DFT results

We ran HSE06 on the Hf–C complex ($\mathrm{Hf_{Al}}$–$\mathrm{C_{N}}$) in AlN (charge +1, spin 1/2, about C3v symmetry, nucleus: Al with 4 N at 1.89 to 1.90 Å, 2.87 Å from the atom with the most spin) (remark: the isotropic part lacks core polarization) and found that its principal ²⁷Al hyperfine value (smallest in size) is 6.81 MHz, its principal ²⁷Al hyperfine value (middle in size) is 6.81 MHz and its principal ²⁷Al hyperfine value (largest in size) is 7.82 MHz.